DFT results

HfPd2 (space group Fmmm)
functional: TM
average volume per atom: 16.5 Å³ per atom

LaAg5F8 (space group I-4m2)
functional: PBEsol
average volume per atom: 15.0 Å³ per atom